C2H5* → CH3* + CH2* on the Ni/Si-terminated NiSi(010) surface (b < a < c); r²SCAN+rVV10//rev-vdW-DF2 (remark: not checked against measurements); reaction energy with each species adsorbed separately -0.57 eV
hydroxylated monoclinic HfO2(-111), with 2.3 terminal OH and 2.3 bridging OH per nm², reaction OH* + aniline → NHPh* + H2O, 1.31 nm² cell; optB88-vdW//r²SCAN+rVV10 (remark: not checked against measurements); reaction energy from the separated reactants to the adsorbed products -0.90 eV; reaction energy from the separated reactants to the separated products 0.17 eV; byproduct desorption energy, E_des 1.07 eV
MoO2I2 adsorbed on Mo(321) precovered with 5.4 Al per nm², 1.11 nm² cell; optB88-vdW//rev-vdW-DF2 (remark: the same calculation in rev-vdW-DF2 missed its lab check on clean surfaces; it may split as it lands); binding energy to the surface (negative if bound) -5.90 eV; shift in adsorption energy vs. the clean surface (positive if weaker) 1.00 eV
polar orthorhombic (Pca21) Hf0.5Zr0.5O2 with Ce on 3.12% of the cation sites, stress-free, one quasi-random Zr16Hf15CeO64 cell; DFT (PBEsol); lattice constant a 5.252 Å; lattice constant b 5.049 Å; unit-cell edge c 5.071 Å
InGaZnO4 (space group P2/m), interstitial O, with its cations ordered, net spin 1 μB at charge -1 and 0 μB at charge -2; HISS (remark: one charge is never the lowest (negative U); this method missed its lab check); (2-/-) double acceptor level above the valence band 2.78 eV; (2-/-) double acceptor level below the conduction band 1.27 eV
180° domain wall on the (11-20) plane in wurtzite Al0.833Sc0.083Ga0.083N, armchair polarity-inversion boundary, single sample of random alloy occupancy over 240 sites; HSE06 on r²SCAN+rVV10 geometries (remark: not checked against measurements); DW energy 271 mJ/m²; mean areal energy barrier for flat-wall motion over one step 293 mJ/m²
SiCl3OC(CH3)(CHC(CH3)(O))* on Si-terminated PtSi(011) (b < a < c setting); r²SCAN+rVV10//rev-vdW-DF2 (remark: the same calculation in rev-vdW-DF2 missed its lab check on binding energies; a lower, chelated state may have been missed); harmonic Gibbs free energy of adsorption at 10 Pa and 200 °C -1.45 eV; harmonic Gibbs free energy of adsorption at 10 Pa and 300 °C -1.15 eV; harmonic Gibbs free energy of adsorption at 10 Pa and 400 °C -0.84 eV
Al-doped ZnO (P63mc, 2.08% of Zn sites substituted, 8.8×10²⁰ cm⁻³), without spin-orbit coupling, periodic arrangement of neutral dopant atoms, undoped bulk r2SCAN cell dimensions; TASK on r²SCAN geometries (remark: not checked against measurements); ratio of free-electron concentration to dopant concentration 1
C2H4 adsorbed on Al/Ni-terminated NiAl(110); rev-vdW-DF2 (remark: this method missed its lab check); binding energy to the surface (negative if bound) -0.49 eV; formation energy w.r.t. CH4(g) + H2(g) 1.86 eV
surface reaction HCOOH(ads) + O(ads) → HCOO(ads) + OH(ads) on Ru(10-15); optB88-vdW//rev-vdW-DF2 (remark: not checked against measurements); reaction energy with each species adsorbed separately -0.93 eV
α-cristobalite SiO2(101) with 4.9 single silanols per nm², F atom (in F4HW; bonded to W; accepting an H bond from O; one of 4 alike) of the adsorbed product of the step O-WF5* + Si2H6 → O-WHF4* + SiH2(SiH3)F (earlier: WF6 binds at O-H and loses F as HF), coverage 0.61 per nm²; HSE06 ΔSCF on r²SCAN+rVV10 geometries (remark: its lab check passed, but had no case like this; the product may have lower forms; less sure, as electrons probably drifted into a level that the hole pulls down); binding energy E_b of the fluorine 1s level with respect to the vacuum level of the surface without adsorbates (calibrated to one measured line) 691.02 eV
Si(001)-(2×1):H, reaction GeH2(g) + H* → GeH3* (insertion in a surface bond) at a surface Ge atom next to Ge, 2.36 nm² simulation cell; RPBE//r²SCAN+rVV10 (remark: not checked against measurements); adsorption energy of the reactant before it reacts (negative values mean binding) -0.39 eV; energy of reaction, from isolated reactants to product -1.79 eV
W4 cluster adsorbed on monolayer MoS2, lowest-energy isomer identified, without surface reaction; r²SCAN+rVV10 (remark: this method missed its lab check; rests on an intact structure that is metastable against reacting with the surface); energy per atom to break the cluster up completely into isolated adatoms on the surface 2.69 eV; detachment energy of one atom to an isolated adatom 4.70 eV; E_form per atom (vs. bulk metal) 3.74 eV; per-atom atomisation energy of the adsorbed cluster into gas-phase atoms, leaving the clean slab 4.61 eV; fragmentation energy into adsorbed clusters of 2 and 2 atoms 5.26 eV
hydrogenated a-SiCN containing 39 atom % H (Si36N22C28H54 supercell), reaction Si-N + HCl → Si-Cl + H-N of one molecule with one Si-N bond, at one 1.77 Å bond picked as typical, with the attacked Si bonded to 1 N and 3 C, and the leaving N to 3 Si at angles of 113° and 119° to the bond, in the product; r²SCAN+rVV10 (remark: the glass is a bond-switching model); d(Si–N) between the attacked and leaving atoms 3.30 Å; r(Si_attacked–Cl_molecule) 2.14 Å; d(Cl_molecule–H_transferred) 2.15 Å; separation between the departing nitrogen and the hydrogen being transferred 1.02 Å
reactant complex of the gas-phase ligand exchange WH2Cp2 + Al(CH3)2Cl → WHCp2Cl + AlH(CH3)2, singlet state; ωB97X-D3(BJ); r_Al–H (bond formed during the reaction) 1.93 Å; Mayer bond order of the Al–H bond formed in the reaction 0.17
Si, pair made of an interstitial hydrogen atom and tin at a substitutional site (H_i–Sn_Si), M_tot = 0 μ_B at q = +1, M_tot = 1 μ_B at q = 0, metastable state at q = +1; DD-r²SCAN (remark: one charge is never the lowest (negative U)); (0/+) donor level above the valence band 0.05 eV; (0/+) donor level below the conduction band 1.10 eV
reaction Al(N(CH3)2)(EtCp)* → Al(EtCp)* + N(CH3)2* on Al/Co-terminated CoAl(110); harmonic transition-state theory on optB88-vdW//rev-vdW-DF2 (remark: the same calculation in rev-vdW-DF2 missed its lab check on barriers); log10 of the forward rate coefficient in s⁻¹ at 200 °C 5.2; log10 of the forward rate coefficient in s⁻¹ at 300 °C 6.6; log10 of the forward rate coefficient in s⁻¹ at 400 °C 7.7; log10 of the reverse rate constant in s⁻¹ at 300 °C, per site at unit coverages 6.8
B2 PdBe (space group Pm-3m); r²SCAN + spin-orbit coupling (remark: not checked against measurements; the lattice has imaginary phonons at 295 K in one or more functionals); ballistic-limit conductance per cross-sectional area, current crossing the (001) plane 0.922 ×10¹⁵ S/m²; ballistic-limit conductance per cross-sectional area, current crossing the (110) plane 0.919 ×10¹⁵ S/m²; ballistic-limit conductance per cross-sectional area, current crossing the (111) plane 0.955 ×10¹⁵ S/m²; ballistic conductance per area, mean over all planes 0.934 ×10¹⁵ S/m²
the reaction CO2* → CO* + O* on Ni(111); optB88-vdW//rev-vdW-DF2 (remark: not checked against measurements); reaction energy with each species adsorbed separately -1.07 eV
t-Hf0.5Zr0.5O2:Sr (P42/nmc) with 6.25% Sr on the cation sublattice and 3.12% charge-compensating V_O on the O sublattice, coherent with the (111) plane of the polar phase at 0% biaxial strain, in its own most stable orientation, one SQS supercell (Hf15Zr15Sr2O62); HSE06 on r²SCAN+rVV10 geometries (remark: not checked against measurements; the tetragonal cell is distorted, and is tetragonal only on average); theoretical E_g (counting any defect levels) 5.60 eV
Ti_Si in the Mo(110)/a-SiO2/Mo(110) stack with 1.8 excess O per nm², site 2.5 Å from the electrode's outer plane (interface 1), 4 O neighbours, 8.9×10¹³ /cm²; DFT (PBEsol) (remark: one site in one model; includes another atom's leaving its site); defect-to-electrode electron transfer (Bader charge analysis) -0.47; Bader charge of the Ti atom 1.67 e
Ge (space group Fd-3m), Tl_Ge at the (111) extrinsic stacking fault, q = -1; r²SCAN (VASP) (remark: not checked against measurements); segregation energy at the site closest to the fault plane (negative = bound) 0.014 eV; minimum segregation energy among sites near the fault, negative if attractive -0.034 eV
Σ11 (113)[1-10] symmetric tilt grain boundary in CsCl-type RhAl; r2SCAN meta-GGA (remark: not checked against measurements); grain boundary energy per unit area 1.49 J m⁻²; interfacial excess volume per unit area 0.40 Å
the aqueous cleavage of the Si-O bond of SiF3-OSO2OH (a cluster model of SiO2 in sulfuric acid) by water, 3 further explicit waters, in pure water, associative path; LC-ωPBE-D3(BJ)/SMD//B3LYP-D4 (remark: this method missed its lab check); effective activation Gibbs energy at 25 °C (maximum rise above the lowest preceding minimum, reactants included) 19.4 kJ/mol; log10 k (Eyring, per bond, k in s⁻¹, 25 °C, pure water) 9.4
amorphous Si3N4 with 4.3 NH2 and 4.3 NH per nm², reaction N-H* + Mo(NtBu)2(NMe2)2 → N-Mo(NtBu)2(NMe2)* + HNMe2 (Mo(NtBu)2(NMe2)2 = bis(tert-butylimido)bis(dimethylamido)molybdenum) at a full inhibitor layer of acetylacetone (enol) (bound by Hacac + NH2* → C5H7O2* + NH3; 3.4 per nm²), 1.16 nm² cell, gas at 10 Pa; transition-state theory on optB88-vdW//r²SCAN+rVV10 (remark: not checked against measurements; crowded by its periodic images; from a constrained structure, not a true saddle; its edge-sharing tetrahedra may be unusually reactive; one patch of a glass that a learned potential made; the slab has a lower form; with estimated vibrations); log10[k(250 °C)/s⁻¹] for the adsorbed precursor state reacting -61.5
(Gd, Nb)-codoped t-HfO2 (P42/nmc) with dopants on 3.12% and 3.12% of cation sites, respectively, unstressed, disorder represented by a single Hf30GdNbO64 quasirandom cell; HSE06 hybrid DFT (remark: not checked against measurements; 4f levels left out); theoretical E_g (counting any defect levels) 5.13 eV
gaseous SnMe3(Me-amd), name: (N,N'-dimethylacetamidinato)trimethyltin; ωB97M-V without VV10//ωB97X-D3(BJ); permanent dipole moment 1.71 D
Ta(NH)Cl2* isomerization to Ta(HCl)NCl* on ε-TaN(10-11) (N termination); harmonic transition-state theory on rev-vdW-DF2 (remark: this method missed its lab check on barriers; only an estimate, as no saddle converged; further bonds break past the saddle); log10 of the forward rate coefficient in s⁻¹ at 200 °C -12.8; log10 of the forward rate coefficient in s⁻¹ at 300 °C -8.1; log10 of the forward rate coefficient in s⁻¹ at 400 °C -4.9; log10 k_r (s⁻¹) for the reverse reaction at 300 °C 10.7
rutile GeO2 (space group P42/mnm), pair made of the oxygen vacancy and aluminum incorporated on the germanium sublattice (V_O–Al_Ge), charge -1, atom: Ge with 5 O at 1.91 to 1.95 Å, 1.7 Å from the defect; r²SCAN ΔSCF (remark: such values missed their lab check); Ge 2p core-level shift relative to the perfect crystal -1.09 eV; Ge 2p BE shift due to initial-state effects, relative to the perfect lattice -0.51 eV; screening contribution to the Ge 2p binding-energy shift with respect to the pristine crystal -0.58 eV
V_O–N complex near the a-Al2O3/a-InGaZnO4 interface, 0.2 Å deep in a-InGaZnO4, measured from interface 1; TASK (remark: one site in one model; includes a wider rearrangement of the stack; the same calculation in HSE06 missed its lab check); thermodynamic transition level ε(+4/+2) relative to the valence band maximum of amorphous InGaZnO4 1.05 eV; thermodynamic transition level ε(+2/0) relative to the valence band maximum of amorphous InGaZnO4 1.11 eV; thermodynamic transition level ε(+2/-1) relative to the valence band maximum of amorphous InGaZnO4 1.16 eV
gaseous BMe2(NCO), name: (isocyanato)dimethylborane; ωB97M-V//ωB97X-D3(BJ) (remark: not checked against measurements; the ion is at best metastable); electron affinity (adiabatic) -0.33 eV; first VDE of the corresponding monoanion 1.27 eV
gas-phase dissociative electron attachment e⁻ + Ta(NtBu)(NMe2)3 → Ta(NtBu)(NMe2)2 + NMe2⁻; ωB97M-V//ωB97X-D3(BJ) (remark: not checked against measurements); thermochemical reaction threshold ΔE(0 K) 3.52 eV